DFT results

rock-salt HfC (001) (9.2 Å film) was studied in DFT-PBEsol, where its DOS within ~0.2 eV of E_F equals 0.162 states/eV per atom.
Within DFT-PBEsol, In2Al5 (100) [No. 12] (8.9 Å film) (remark: doubtful) is found to have a DOS within ~0.2 eV of E_F of 0.426 states/eV per atom.
GeSi2C2Sn [No. 8] was studied in DFT-PBEsol, where its DOS within ~0.2 eV of E_F equals 0.097 states/eV per atom.
CuAu3 [Pm-3m] was studied in DFT-PBE (remark: doubtful), where its DOS within ~0.2 eV of E_F equals 0.237 states/eV per atom.
A (11-20) film of LiPd (about 10 Å thick) was studied in DFT (LDA) (remark: doubtful), where its DOS within ~0.2 eV of E_F equals 0.394 states/eV per atom.
Within DFT-PBEsol, ordered CdS0.5Se0.5 (110) [No. 123] (8.3 Å film) (remark: doubtful) is found to have a DOS within ~0.2 eV of E_F of 0.114 states/eV per atom.
Within DFT-PBEsol, TeS3 (111) [No. 229] (8.0 Å film) is found to have a DOS within ~0.2 eV of E_F of 0.696 states/eV per atom.
Within DFT-PBE, HfMg [No. 187] is found to have a DOS within ~0.2 eV of E_F of 0.727 states/eV per atom and an average v_F of 3.651 10⁵ m/s.